DFT results

3-monolayer-thick MoSe2 film stacked as AbA BaB AbA, stacking listed bottom to top, anions in uppercase; optB86b-vdW (remark: not checked against measurements); valence-band maximum (VBM) vs. vacuum above the slab -5.246 eV; vacuum-aligned CBM (top-side vacuum reference) -4.221 eV
monolayer HfS2 on monolayer GaS (parallel, AbbA CaB stacking), stacking sequence read from the bottom up, capital letters denote anions, lattice-matched by strain; rev-vdW-DF2 with spin-orbit coupling (remark: not checked against measurements); E_VBM − E_vac (top-side vacuum, k at 0.20 of Γ→K) -6.278 eV; fraction of the VBM probability density in layer 1 from the bottom 85 %; fraction of the VBM probability density in layer 2 from the bottom 15 %; CB edge position (M point) vs. top vacuum level -5.366 eV; layer 1 contribution to the CBM (layers counted from the bottom) 1 %; layer 2 contribution to the CBM (layers counted from the bottom) 99 %
a bilayer of α-In2Se3-type Ga2Se3 (fourfold side down) on α-In2Se3-type Ga2Se3 (fourfold side up) in AcBbA BcCaB stacking, sites lettered from the bottom, anions in capitals; DFT (LDA) (remark: not checked against measurements); valence-band maximum (VBM) vs. vacuum above the slab -6.167 eV; vacuum-aligned CBM (top-side vacuum reference) -5.386 eV
4-layer stack of BN in Ab Ca Ac Ca stacking, stacking listed bottom to top, anions in uppercase; rev-vdW-DF2 (remark: not checked against measurements); valence-band maximum (VBM) vs. vacuum above the slab -6.035 eV; vacuum-aligned CBM (top-side vacuum reference) -1.765 eV
5-layer stack of WSe2 in AbA CaC AcA CaC AcA stacking, stacking listed bottom to top, anions in uppercase; DFT (LDA) (remark: not checked against measurements); valence-band maximum (VBM) vs. vacuum above the slab -5.066 eV; vacuum-aligned CBM (top-side vacuum reference) -4.123 eV
antiparallel PtS2 homobilayer with the stacking sequence AbC AcB, -2% equibiaxial strain, bottom-up stacking notation, uppercase anions; DFT (LDA) (remark: not checked against measurements); valence-band maximum (VBM) vs. vacuum above the slab -5.808 eV; vacuum-aligned CBM (top-side vacuum reference) -4.839 eV
bilayer MoSe2 (bottom)/MoSSe (top, S-Mo-Se going up) with stacking sequence AbA CaC, stacking sequence read from the bottom up, capital letters denote anions, lattice-matched by strain; rev-vdW-DF2 with spin-orbit coupling (remark: not checked against measurements); VBM at K relative to the vacuum level above -4.705 eV; fraction of the VBM probability density in layer 1 from the bottom 99 %; fraction of the VBM probability density in layer 2 from the bottom 1 %; conduction band minimum at K relative to the top vacuum level -4.005 eV; layer 1 contribution to the CBM (layers counted from the bottom) 0.00 %; layer 2 contribution to the CBM (layers counted from the bottom) 100 %
stack of MoSe2, WSe2 and WSe2 (bottom to top) in AbA CaC BcB stacking, stacking sequence read from the bottom up, capital letters denote anions, lattice-matched by strain; rev-vdW-DF2 (remark: not checked against measurements); valence-band maximum (VBM) vs. vacuum above the slab -5.094 eV; vacuum-aligned CBM (top-side vacuum reference) -3.983 eV